Calculated properties

Crystal, Symmetry, Case, Theory, Remark, Average nearest-neighbor outward relaxation at the defect site [angstrom], Maximum host-atom displacement [angstrom]
ZrVNi, Amm2, "neutral Zr vacancy (next to 5 Ni, 7 V and 4 Zr), 36-atom cell", r²SCAN, -, -0.009, 0.456
Nb2VMo, Fm-3m, "neutral Mo-on-V antisite, 32-atom cell", r²SCAN, -, 0.000, 0.027
Ti5Ru6Al, Immm, "neutral Ti-on-Ru antisite (next to 2 Al and 6 Ti), 24-atom cell", r²SCAN, -, 0.064, 0.076
AgBGeO4, I-4, "neutral Ag vacancy, 28-atom cell", r²SCAN, -, 0.010, 0.045
Ca₂PtNiN, P4/mmm, "neutral vacancy on the nickel sublattice, supercell of 30 atoms", r²SCAN, doubtful, 0.080, 0.080
Ti2FeIr, Fm-3m, "neutral Ti-on-Fe antisite, 32-atom cell", r²SCAN, -, 0.051, 0.051
SrLa₂AlO, P4/mmm, "neutral vacancy on the oxygen sublattice, supercell of 30 atoms", r²SCAN, -, 0.041, 0.064
U₂SbN₂, I4/mmm, "neutral vacancy on the antimony sublattice, supercell of 25 atoms", PBEsol, -, -0.021, 0.094
SnZnSeTe, Cm, "neutral vacancy on the zinc sublattice, supercell of 36 atoms", r2SCAN+rVV10, -, 0.188, 0.747
ZrTa₃C₄, R-3m, "neutral vacancy on the tantalum sublattice (site 2 of 2), supercell of 32 atoms", r²SCAN, -, 0.053, 0.079
Sn₃GeSi₈, P3m1, "neutral vacancy on the silicon sublattice (site 3 of 8), supercell of 48 atoms", r²SCAN, -, -0.341, 0.417
LaCr₆S₈, R-3, "neutral vacancy on the chromium sublattice, supercell of 30 atoms", PBEsol, doubtful, 0.010, 0.106
PbSi₂, P3m1, "neutral vacancy on the silicon sublattice (site 6 of 8), supercell of 36 atoms", PBEsol, -, -0.742, 0.742
La₅Sn₃Br, P6₃/mcm, "neutral tin on the bromine site, supercell of 36 atoms", r²SCAN, -, -0.007, 0.087
In₂Ga₂P₃Sb, P1, "neutral vacancy on the phosphorus sublattice (next to 2 Ga and 2 In), supercell of 32 atoms", r²SCAN, -, -0.202, 1.087
Ba₂Sr₂Pd, P4/mmm, "neutral vacancy on the palladium sublattice, supercell of 30 atoms", r²SCAN, -, 0.088, 0.103
Cs2GeSe3, C2/m, "neutral Se vacancy (site 3 of 3), 36-atom cell", HSE06, -, -0.285, 0.469
In₄Sb₃Se, I-42m, "neutral vacancy on the selenium sublattice, supercell of 32 atoms", r²SCAN, -, -0.659, 0.681
Hf4N5, I4/m, "neutral N vacancy (5-fold site), 36-atom cell", r²SCAN, -, 0.066, 0.141
MgRh₄Zn₃, R-3m, "neutral vacancy on the zinc sublattice (site 2 of 2), supercell of 32 atoms", r²SCAN, -, -0.045, 0.118
Fe₂Pd₅Au, Pbam, "neutral palladium on the iron site, supercell of 32 atoms", PBEsol, -, 0.035, 0.051
Hf₄ZrS₈Te₂, P3m1, "neutral vacancy on the tellurium sublattice (next to 3 Zr), supercell of 45 atoms", r2SCAN+D3(BJ), -, 0.252, 0.302
Cd₇HgS₆Te₂, P3m1, "neutral vacancy on the tellurium sublattice (site 2 of 2), supercell of 48 atoms", r²SCAN, -, -0.409, 0.724
Ba₂SrCaSe₄, P2/m, "neutral vacancy on the selenium sublattice (next to 3 Ba, 1 Ca and 2 Sr), supercell of 32 atoms", r²SCAN, -, 0.043, 0.143